First-principles data

r2SCAN+D3(BJ) run on LiSc2TaO6 [R3], under biaxial strain of +2.25% in the (0001) plane, other dimensions fixed finished: strain energy E_s = 12.64 meV per atom, mean in-plane normal stress in the tension-positive convention = 7.574 GPa
r2SCAN run on V5Zn [Cmmm] finished: electron-phonon interaction constant lambda = 0.748, electron MFP at 300 K = 2.082 nm